Within GLLB-SC, calcite-type NaNO3 (+1.5% biaxial strain parallel to (0001)) is found to have a calculated Eg (direct) of 5.822 eV. LuSi2NbO8 in I-4m2 was studied in GGA-PBEsol, where its calculated Eg (direct) equals 2.686 eV. Within PBE+D3(BJ), In2S3 in R-3c (-1.5% biaxial strain in the (11-20) plane) is found to have a calculated Eg (direct) of 0.878 eV. Experiment gives unstrained In2S3 (β, I41/amd) a smallest direct gap of 2.0 eV (300 K, optical). Within GW (G0W0@PBE), cubic perovskite RbCdF3 ([001]–[110] shear strain: +2.25%) is found to have a calculated Eg (direct) of 7.741 eV. Within GW (G0W0@PBE), Ge2As2Te5 in P-3m1 (P = 2 GPa) is found to have a calculated Eg (direct) of 0.203 eV. löllingite (FeAs2) (constrained to the RuAs2 lattice) was studied in GW (G0W0@PBE) (remark: doubtful: the step to a band edge, which was taken from another method's bands, may not hold here), where its calculated Eg (direct) equals 0.488 eV. Within r2SCAN meta-GGA, Be3Cd2Zn2Te7 in R3m is found to have a calculated Eg (direct) of 1.866 eV. LuGaO3 in P63/mmc was studied in HSE06@PBE, where its calculated Eg (direct) equals 4.264 eV. Within HSE06 hybrid DFT, Cs3Bi in Fm-3m is found to have a calculated Eg (direct) of 1.160 eV. PtPdSe4 in P21/c was studied in GGA-PBEsol (remark: doubtful: the gap is so narrow that the bands may be crossed or inverted), where its calculated Eg (direct) equals 0.526 eV. defect chalcopyrite CdGa2S4 in I-4 ([100] axis strained uniaxially by -1.5%) was studied in GGA-PBEsol, where its calculated Eg (direct) equals 2.070 eV. Measurements on unstrained CdGa2S4 (thiogallate, I-4) find a smallest direct gap of 3.25 eV (300 K, forbidden transition, optical). Within HSE06@PBE, MgCdZn2Te4 in Pm is found to have a calculated Eg (direct) of 1.890 eV.